LDA run on (10-11)-oriented rhombohedral ZnCu6 surface (space group R-3, No. 148), slab thickness = 4.2 Å (remark: doubtful: it includes the strain energy of another functional's geometry) finished: surface energy = 2.1 J/m²
PBEsol run on AgCu4Al2 (space group I4/mmm), (100) surface, 7.5 Å film finished: surface energy = 1.7 J/m²
r²SCAN run on (010)-oriented monoclinic BiAuPtBaSb surface (space group P21/m, No. 11), slab thickness = 7.2 Å finished: surface energy = 0.6 J/m²
PET-OMat-S (machine-learned potential) run on (11-20)-oriented hexagonal AuTa4C2As surface (space group P-6m2, No. 187), slab thickness = 6.5 Å finished: surface energy = 2.2 J/m²
WC run on (10-10)-oriented hexagonal Al3CoNb2 surface (space group P63/mmc, No. 194), slab thickness = 4.4 Å (remark: doubtful: it includes the strain energy of another functional's geometry) finished: surface energy = 2.3 J/m²
r²SCAN run on (010)-oriented orthorhombic ZnHgSeTe surface (space group Pmn21, No. 31), slab thickness = 8.7 Å finished: surface energy = 0.2 J/m²
PBEsol run on orthorhombic SnS (tin(II) sulfide) (space group P212121, No. 19), (001) facet, slab thickness = 8.3 Å finished: surface energy = 0.3 J/m²
HSE12 run on (101)-oriented tetragonal AlGaSrSe4 surface (space group P4/nbm, No. 125), slab thickness = 9.6 Å (remark: doubtful: it includes the strain energy of another functional's geometry) finished: surface energy = 0.6 J/m²
PBEsol run on (100)-oriented monoclinic Zn3Au2Sc2 surface (space group C2/m, No. 12), slab thickness = 4.4 Å finished: surface energy = 1.4 J/m²
WC run on (010)-oriented orthorhombic BiPd2Sr surface (space group Pna21, No. 33), slab thickness = 9.7 Å (remark: doubtful: it includes the strain energy of another functional's geometry) finished: surface energy = 1.0 J/m²
MS0 run on (101)-oriented tetragonal Ru5CrSi4 surface (space group P4/mmm, No. 123), slab thickness = 8.5 Å (remark: not the ground state; doubtful: it includes the strain energy of another functional's geometry) finished: surface energy = 3.1 J/m²
PBEsol run on (110)-oriented cubic InIrZrMg surface (space group F-43m, No. 216), slab thickness = 9.3 Å finished: surface energy = 1.6 J/m²
PBEsol run on LaPtPdGa2 (space group P4/nmm), (100) surface, 4.3 Å film finished: surface energy = 1.2 J/m²
HSE06 run on orthorhombic FeSeO4 (iron(II) selenate) (space group Pmn21, No. 31), (100) facet, slab thickness = 11.9 Å (remark: not the ground state) finished: surface energy = 0.3 J/m²
HSE06 run on (110)-oriented orthorhombic BiCuSF2 surface (space group Cmcm, No. 63), slab thickness = 7.3 Å finished: surface energy = 0.2 J/m²
rev-vdW-DF2 run on (001)-oriented monoclinic InPdCa4 surface (space group C2/c, No. 15), slab thickness = 11.2 Å (remark: doubtful: it includes the strain energy of another functional's geometry) finished: surface energy = 0.7 J/m²
PET-OMat-S (machine-learned potential) run on SiN2 (space group Pa-3), (001) surface, 11.1 Å film finished: surface energy = 2.1 J/m²
HSE12 run on (11-20)-oriented rhombohedral Sr2SbBr surface (space group R-3m, No. 166), slab thickness = 11.9 Å (remark: doubtful: it includes the strain energy of another functional's geometry) finished: surface energy = 0.6 J/m²
r²SCAN run on (010)-oriented monoclinic HfLa2CaO6 surface (space group P21/c, No. 14), slab thickness = 11.9 Å finished: surface energy = 1.1 J/m²
PET-OMat-S (machine-learned potential) run on (001)-oriented triclinic KGeTe3 surface (space group P-1, No. 2), slab thickness = 13.0 Å finished: surface energy = 0.2 J/m²
PBEsol run on BeGeN2 (space group Pna21), (100) surface, 5.1 Å film finished: surface energy = 1.8 J/m²
PBEsol+SOC run on MnFe (space group P-6m2), (11-20) surface, 4.9 Å film (remark: doubtful) finished: surface energy = 3.5 J/m²
HSE12s+SOC run on (001)-oriented tetragonal MoTa2O6 surface (space group P42/mnm, No. 136), slab thickness = 12.8 Å (remark: doubtful: the cell isn't fully relaxed) finished: surface energy = 2.7 J/m²
PET-OMat-S (machine-learned potential) run on (10-11)-oriented rhombohedral Y3Se2 surface (space group R-3c, No. 167), slab thickness = 5.7 Å finished: surface energy = 0.7 J/m²
r²SCAN run on (110)-oriented tetragonal Ag2CaSr surface (space group P4/mmm, No. 123), slab thickness = 8.0 Å finished: surface energy = 0.6 J/m²
optB88-vdW run on (010)-oriented monoclinic Bi4In2Ba3 surface (space group C2/m, No. 12), slab thickness = 4.9 Å (remark: doubtful: it includes the strain energy of another functional's geometry) finished: surface energy = 0.6 J/m²
PET-OMAD-S (machine-learned potential) run on Zr3IrRh2Zn3 (space group P-62m), (10-10) surface, 6.3 Å film finished: surface energy = 2.0 J/m²
PET-OMAD-S (machine-learned potential) run on (10-10)-oriented hexagonal InPdHf surface (space group P-62m, No. 189), slab thickness = 19.7 Å finished: surface energy = 1.7 J/m²
HSE06 run on (100)-oriented tetragonal BiCaO2I surface (space group I4mm, No. 107), slab thickness = 6.0 Å finished: surface energy = 0.8 J/m²
BLYP run on (11-20)-oriented rhombohedral TiBaH4 surface (space group R-3m, No. 166), slab thickness = 8.6 Å (remark: doubtful: it includes the strain energy of another functional's geometry) finished: surface energy = -0.3 J/m²
PBEsol run on cubic PbSe2 (lead diselenide) (space group Pa-3, No. 205), (110) facet, slab thickness = 5.1 Å finished: surface energy = 0.3 J/m²
r²SCAN run on Rh2Co5Ni (space group R3m), (11-20) surface, 5.1 Å film (remark: doubtful: it includes the strain energy of another functional's geometry) finished: surface energy = 2.3 J/m²